Relaxed structures from a DFT study of atomic O adsorbed on Ir(211) precovered with 5.5 O per nm²

They can include metastable forms and reference structures, such as a clean host or a free molecule. Learned potentials proposed many of the starting structures, and made any amorphous part.

A slab (Ir72O7), relaxed in rev-vdW-DF2 with the first 36 atoms held:
79
Lattice="10.5678 0 0 -2.1136 10.3543 0 0 0 22.5" pbc="T T F"
Ir 9.511 0.863 6
Ir 7.397 2.589 6
Ir 5.284 4.314 6
Ir 3.17 6.04 6
Ir 1.057 7.766 6
Ir -1.057 9.492 6
Ir 3.523 0 6.788
Ir 1.409 1.726 6.788
Ir -0.705 3.451 6.788
Ir 7.75 5.177 6.788
Ir 5.636 6.903 6.788
Ir 3.523 8.629 6.788
Ir 5.988 0.863 7.575
Ir 3.875 2.589 7.575
Ir 1.761 4.314 7.575
Ir -0.352 6.04 7.575
Ir 8.102 7.766 7.575
Ir 5.988 9.492 7.575
Ir 0 0 8.363
Ir 8.454 1.726 8.363
Ir 6.341 3.451 8.363
Ir 4.227 5.177 8.363
Ir 2.114 6.903 8.363
Ir 0 8.629 8.363
Ir 2.466 0.863 9.151
Ir 0.352 2.589 9.151
Ir 8.806 4.314 9.151
Ir 6.693 6.04 9.151
Ir 4.579 7.766 9.151
Ir 2.466 9.492 9.151
Ir 7.045 0 9.938
Ir 4.932 1.726 9.938
Ir 2.818 3.451 9.938
Ir 0.705 5.177 9.938
Ir -1.409 6.903 9.938
Ir 7.045 8.629 9.938
Ir 9.501 0.854 10.7
Ir 7.384 2.571 10.69
Ir 5.266 4.298 10.723
Ir 3.161 6.012 10.708
Ir 1.039 7.752 10.713
Ir -1.064 9.467 10.716
Ir 5.635 6.898 11.44
Ir 1.4 10.351 11.447
Ir 1.399 1.701 11.475
Ir 9.848 3.443 11.471
Ir 7.727 5.159 11.476
Ir 3.506 8.607 11.501
Ir 6.003 0.876 12.276
Ir 3.868 2.605 12.296
Ir 1.762 4.318 12.295
Ir -0.343 6.061 12.31
Ir 8.111 7.757 12.295
Ir 5.998 9.492 12.272
Ir 10.535 0.018 13.093
Ir 8.461 1.753 13.106
Ir 6.385 3.426 13.092
Ir 2.104 6.894 13.068
Ir 4.214 5.154 13.178
Ir -0.004 8.608 13.168
Ir 2.438 0.862 13.802
Ir 0.334 2.556 13.764
Ir 8.807 4.314 13.772
Ir 6.682 6.013 13.8
Ir 4.563 7.747 13.815
Ir 2.546 9.522 13.855
Ir 7.008 0.006 14.585
Ir 5.045 1.709 14.612
Ir 7.136 8.68 14.649
Ir 2.718 3.425 14.653
Ir 0.728 5.123 14.657
Ir 9.064 6.902 14.666
O 4.955 6.056 14.897
O 0.774 9.52 14.866
O 4.178 2.768 15.87
O -0.162 6.288 15.911
O 6.14 9.902 15.899
O 1.888 4.452 16.061
O 8.188 7.917 16.073

A slab (Ir72O7), relaxed in rev-vdW-DF2 with the first 36 atoms held:
79
Lattice="10.5678 0 0 -2.1136 10.3543 0 0 0 22.5" pbc="T T F"
Ir 9.511 0.863 6
Ir 7.397 2.589 6
Ir 5.284 4.314 6
Ir 3.17 6.04 6
Ir 1.057 7.766 6
Ir -1.057 9.492 6
Ir 3.523 0 6.788
Ir 1.409 1.726 6.788
Ir -0.705 3.451 6.788
Ir 7.75 5.177 6.788
Ir 5.636 6.903 6.788
Ir 3.523 8.629 6.788
Ir 5.988 0.863 7.575
Ir 3.875 2.589 7.575
Ir 1.761 4.314 7.575
Ir -0.352 6.04 7.575
Ir 8.102 7.766 7.575
Ir 5.988 9.492 7.575
Ir 0 0 8.363
Ir 8.454 1.726 8.363
Ir 6.341 3.451 8.363
Ir 4.227 5.177 8.363
Ir 2.114 6.903 8.363
Ir 0 8.629 8.363
Ir 2.466 0.863 9.151
Ir 0.352 2.589 9.151
Ir 8.806 4.314 9.151
Ir 6.693 6.04 9.151
Ir 4.579 7.766 9.151
Ir 2.466 9.492 9.151
Ir 7.045 0 9.938
Ir 4.932 1.726 9.938
Ir 2.818 3.451 9.938
Ir 0.705 5.177 9.938
Ir -1.409 6.903 9.938
Ir 7.045 8.629 9.938
Ir 9.498 0.845 10.708
Ir 7.383 2.569 10.699
Ir 5.257 4.298 10.716
Ir 3.16 6.011 10.715
Ir 1.041 7.748 10.699
Ir -1.072 9.475 10.708
Ir 5.633 6.898 11.439
Ir 1.393 1.706 11.467
Ir 9.848 3.436 11.472
Ir 7.724 5.163 11.482
Ir 3.514 8.601 11.482
Ir 1.397 10.337 11.472
Ir 6.001 0.879 12.288
Ir 3.884 2.604 12.296
Ir 1.774 4.326 12.296
Ir -0.338 6.054 12.289
Ir 8.108 7.764 12.29
Ir 5.985 9.498 12.291
Ir 0.005 0.007 13.107
Ir 8.468 1.74 13.106
Ir 6.372 3.43 13.089
Ir 2.086 6.93 13.089
Ir 0.01 8.645 13.105
Ir 4.215 5.163 13.189
Ir 2.46 0.847 13.767
Ir 0.338 2.58 13.767
Ir 8.805 4.324 13.769
Ir 6.707 6.022 13.807
Ir 4.559 7.777 13.808
Ir 2.476 9.492 13.768
Ir 4.917 1.718 14.651
Ir 2.77 3.39 14.662
Ir 0.7 5.163 14.65
Ir 9.147 6.93 14.652
Ir 7.113 8.708 14.656
Ir 4.958 10.351 14.651
O 4.974 6.093 14.891
O 6.187 1.103 15.965
O 3.993 2.729 16.007
O 1.876 4.46 16.005
O -0.157 6.285 15.964
O 8.301 8.001 16.012
O 6.181 9.736 16.007

A slab (Ir72O7), relaxed in rev-vdW-DF2 with the first 36 atoms held:
79
Lattice="10.5678 0 0 -2.1136 10.3543 0 0 0 22.5" pbc="T T F"
Ir 9.511 0.863 6
Ir 7.397 2.589 6
Ir 5.284 4.314 6
Ir 3.17 6.04 6
Ir 1.057 7.766 6
Ir -1.057 9.492 6
Ir 3.523 0 6.788
Ir 1.409 1.726 6.788
Ir -0.705 3.451 6.788
Ir 7.75 5.177 6.788
Ir 5.636 6.903 6.788
Ir 3.523 8.629 6.788
Ir 5.988 0.863 7.575
Ir 3.875 2.589 7.575
Ir 1.761 4.314 7.575
Ir -0.352 6.04 7.575
Ir 8.102 7.766 7.575
Ir 5.988 9.492 7.575
Ir 0 0 8.363
Ir 8.454 1.726 8.363
Ir 6.341 3.451 8.363
Ir 4.227 5.177 8.363
Ir 2.114 6.903 8.363
Ir 0 8.629 8.363
Ir 2.466 0.863 9.151
Ir 0.352 2.589 9.151
Ir 8.806 4.314 9.151
Ir 6.693 6.04 9.151
Ir 4.579 7.766 9.151
Ir 2.466 9.492 9.151
Ir 7.045 0 9.938
Ir 4.932 1.726 9.938
Ir 2.818 3.451 9.938
Ir 0.705 5.177 9.938
Ir -1.409 6.903 9.938
Ir 7.045 8.629 9.938
Ir 9.496 0.846 10.69
Ir 7.391 2.576 10.7
Ir 5.262 4.302 10.716
Ir 3.161 6.019 10.713
Ir 1.031 7.751 10.708
Ir -1.069 9.471 10.723
Ir 5.635 6.893 11.446
Ir 1.404 10.352 11.44
Ir 1.396 1.7 11.476
Ir 9.858 3.434 11.471
Ir 7.728 5.162 11.475
Ir 3.505 8.608 11.501
Ir 5.987 0.872 12.272
Ir 3.865 2.595 12.295
Ir 1.78 4.328 12.31
Ir -0.348 6.042 12.295
Ir 8.12 7.762 12.296
Ir 5.998 9.509 12.276
Ir 10.534 0.037 13.091
Ir 8.479 1.737 13.106
Ir 6.364 3.422 13.092
Ir 2.107 6.892 13.068
Ir 4.208 5.168 13.168
Ir -0.02 8.61 13.177
Ir 2.442 0.846 13.8
Ir 0.352 2.589 13.772
Ir 8.778 4.289 13.764
Ir 6.698 6.012 13.802
Ir 2.451 9.471 13.814
Ir 4.593 7.85 13.855
Ir 4.962 1.825 14.648
Ir 7.007 8.735 14.611
Ir 4.947 10.318 14.585
Ir 2.836 3.358 14.665
Ir 0.647 5.189 14.657
Ir 9.152 6.8 14.653
O 4.945 6.113 14.866
O 0.715 9.517 14.897
O 6.361 1.093 15.897
O 1.966 4.55 15.91
O 8.216 8.098 15.871
O 4.004 2.701 16.074
O -0.243 6.193 16.061

A slab (Ir72O7), relaxed in rev-vdW-DF2 with the first 36 atoms held:
79
Lattice="10.5678 0 0 -2.1136 10.3543 0 0 0 22.5" pbc="T T F"
Ir 9.511 0.863 6
Ir 7.397 2.589 6
Ir 5.284 4.314 6
Ir 3.17 6.04 6
Ir 1.057 7.766 6
Ir -1.057 9.492 6
Ir 3.523 0 6.788
Ir 1.409 1.726 6.788
Ir -0.705 3.451 6.788
Ir 7.75 5.177 6.788
Ir 5.636 6.903 6.788
Ir 3.523 8.629 6.788
Ir 5.988 0.863 7.575
Ir 3.875 2.589 7.575
Ir 1.761 4.314 7.575
Ir -0.352 6.04 7.575
Ir 8.102 7.766 7.575
Ir 5.988 9.492 7.575
Ir 0 0 8.363
Ir 8.454 1.726 8.363
Ir 6.341 3.451 8.363
Ir 4.227 5.177 8.363
Ir 2.114 6.903 8.363
Ir 0 8.629 8.363
Ir 2.466 0.863 9.151
Ir 0.352 2.589 9.151
Ir 8.806 4.314 9.151
Ir 6.693 6.04 9.151
Ir 4.579 7.766 9.151
Ir 2.466 9.492 9.151
Ir 7.045 0 9.938
Ir 4.932 1.726 9.938
Ir 2.818 3.451 9.938
Ir 0.705 5.177 9.938
Ir -1.409 6.903 9.938
Ir 7.045 8.629 9.938
Ir 9.503 0.846 10.701
Ir 7.387 2.58 10.698
Ir 5.271 4.307 10.72
Ir 3.163 6.018 10.712
Ir 1.043 7.755 10.718
Ir -1.066 9.468 10.709
Ir 5.631 6.899 11.44
Ir 1.403 10.351 11.438
Ir 1.386 1.703 11.498
Ir 9.846 3.437 11.48
Ir 7.736 5.156 11.512
Ir 3.516 8.623 11.476
Ir -0.341 6.051 12.245
Ir 5.979 0.85 12.293
Ir 3.892 2.586 12.283
Ir 1.786 4.326 12.282
Ir 8.122 7.773 12.299
Ir 5.977 9.503 12.277
Ir 10.547 0.017 13.076
Ir 8.446 1.694 13.07
Ir 6.367 3.433 13.09
Ir 2.101 6.875 13.119
Ir 4.21 5.173 13.156
Ir -0.001 8.626 13.174
Ir 2.43 0.842 13.801
Ir 0.375 2.58 13.846
Ir 6.741 6.056 13.848
Ir 4.535 7.784 13.81
Ir 2.466 9.456 13.811
Ir 8.764 4.255 13.854
Ir 2.784 3.402 14.592
Ir 0.807 5.116 14.606
Ir 9.042 6.948 14.627
Ir 7.076 8.628 14.585
Ir 7.016 0.043 14.67
Ir 5.043 1.769 14.664
O 4.987 6.08 14.868
O 0.745 9.52 14.905
O -0.578 3.595 15.329
O -0.116 6.408 15.733
O 4.02 2.941 15.917
O 6.297 9.685 15.917
O 6.184 1.077 16.069

A slab (Ir72O7), relaxed in rev-vdW-DF2 with the first 36 atoms held:
79
Lattice="10.5678 0 0 -2.1136 10.3543 0 0 0 22.5" pbc="T T F"
Ir 9.511 0.863 6
Ir 7.397 2.589 6
Ir 5.284 4.314 6
Ir 3.17 6.04 6
Ir 1.057 7.766 6
Ir -1.057 9.492 6
Ir 3.523 0 6.788
Ir 1.409 1.726 6.788
Ir -0.705 3.451 6.788
Ir 7.75 5.177 6.788
Ir 5.636 6.903 6.788
Ir 3.523 8.629 6.788
Ir 5.988 0.863 7.575
Ir 3.875 2.589 7.575
Ir 1.761 4.314 7.575
Ir -0.352 6.04 7.575
Ir 8.102 7.766 7.575
Ir 5.988 9.492 7.575
Ir 0 0 8.363
Ir 8.454 1.726 8.363
Ir 6.341 3.451 8.363
Ir 4.227 5.177 8.363
Ir 2.114 6.903 8.363
Ir 0 8.629 8.363
Ir 2.466 0.863 9.151
Ir 0.352 2.589 9.151
Ir 8.806 4.314 9.151
Ir 6.693 6.04 9.151
Ir 4.579 7.766 9.151
Ir 2.466 9.492 9.151
Ir 7.045 0 9.938
Ir 4.932 1.726 9.938
Ir 2.818 3.451 9.938
Ir 0.705 5.177 9.938
Ir -1.409 6.903 9.938
Ir 7.045 8.629 9.938
Ir 9.498 0.848 10.697
Ir 7.387 2.578 10.706
Ir 5.261 4.301 10.717
Ir 3.16 6.019 10.71
Ir 1.029 7.748 10.705
Ir -1.059 9.467 10.721
Ir 5.634 6.901 11.441
Ir 1.411 10.351 11.438
Ir 1.401 1.696 11.48
Ir 9.853 3.43 11.478
Ir 7.721 5.162 11.483
Ir 3.503 8.61 11.494
Ir 5.995 0.868 12.303
Ir 3.868 2.59 12.297
Ir 1.783 4.325 12.29
Ir -0.34 6.066 12.29
Ir 8.105 7.776 12.289
Ir 5.984 9.496 12.292
Ir 10.541 0.019 13.085
Ir 8.46 1.736 13.099
Ir 6.363 3.425 13.084
Ir 2.104 6.907 13.072
Ir 4.213 5.166 13.178
Ir 0.012 8.62 13.179
Ir 2.434 0.847 13.806
Ir 0.345 2.557 13.77
Ir 8.83 4.347 13.783
Ir 6.675 6.012 13.803
Ir 4.561 7.776 13.815
Ir 2.497 9.481 13.817
Ir 2.818 3.361 14.649
Ir 0.606 5.182 14.605
Ir 9.154 6.793 14.605
Ir 7.051 8.737 14.64
Ir 4.947 1.825 14.667
Ir 4.98 10.345 14.669
O 4.939 6.086 14.897
O 0.761 9.531 14.902
O 6.246 1.167 15.939
O 1.851 4.628 15.874
O 8.427 7.958 15.873
O 3.992 2.77 16.065
O 6.162 9.691 16.065

A slab (Ir72O6), relaxed in rev-vdW-DF2 with the first 36 atoms held:
78
Lattice="10.5678 0 0 -2.1136 10.3543 0 0 0 22.5" pbc="T T F"
Ir 9.511 0.863 6
Ir 7.397 2.589 6
Ir 5.284 4.314 6
Ir 3.17 6.04 6
Ir 1.057 7.766 6
Ir -1.057 9.492 6
Ir 3.523 0 6.788
Ir 1.409 1.726 6.788
Ir -0.705 3.451 6.788
Ir 7.75 5.177 6.788
Ir 5.636 6.903 6.788
Ir 3.523 8.629 6.788
Ir 5.988 0.863 7.575
Ir 3.875 2.589 7.575
Ir 1.761 4.314 7.575
Ir -0.352 6.04 7.575
Ir 8.102 7.766 7.575
Ir 5.988 9.492 7.575
Ir 0 0 8.363
Ir 8.454 1.726 8.363
Ir 6.341 3.451 8.363
Ir 4.227 5.177 8.363
Ir 2.114 6.903 8.363
Ir 0 8.629 8.363
Ir 2.466 0.863 9.151
Ir 0.352 2.589 9.151
Ir 8.806 4.314 9.151
Ir 6.693 6.04 9.151
Ir 4.579 7.766 9.151
Ir 2.466 9.492 9.151
Ir 7.045 0 9.938
Ir 4.932 1.726 9.938
Ir 2.818 3.451 9.938
Ir 0.705 5.177 9.938
Ir -1.409 6.903 9.938
Ir 7.045 8.629 9.938
Ir 9.494 0.844 10.698
Ir 7.386 2.569 10.702
Ir 5.257 4.297 10.714
Ir 3.159 6.015 10.723
Ir 1.04 7.746 10.697
Ir -1.076 9.478 10.713
Ir 5.634 6.893 11.442
Ir 1.389 1.709 11.461
Ir 9.855 3.433 11.465
Ir 7.727 5.162 11.478
Ir 3.514 8.6 11.487
Ir 1.391 10.336 11.47
Ir 5.991 0.881 12.273
Ir 3.873 2.6 12.296
Ir 1.778 4.326 12.312
Ir -0.345 6.041 12.29
Ir 8.114 7.763 12.287
Ir 5.999 9.508 12.278
Ir 0 0.025 13.108
Ir 8.482 1.737 13.11
Ir 6.367 3.423 13.095
Ir 2.088 6.925 13.086
Ir -0.001 8.637 13.11
Ir 4.208 5.166 13.17
Ir 2.451 0.83 13.762
Ir 0.341 2.587 13.77
Ir 8.784 4.3 13.764
Ir 6.708 6.013 13.803
Ir 4.601 7.834 13.849
Ir 2.437 9.481 13.769
Ir 4.893 1.744 14.642
Ir -1.373 6.864 14.643
Ir 7.015 8.719 14.602
Ir 4.948 10.3 14.582
Ir 2.815 3.347 14.662
Ir 0.647 5.198 14.655
O 4.948 6.096 14.866
O 6.314 1.059 15.883
O 1.933 4.519 15.919
O 8.232 8.121 15.88
O 3.967 2.655 16.068
O -0.22 6.234 16.052
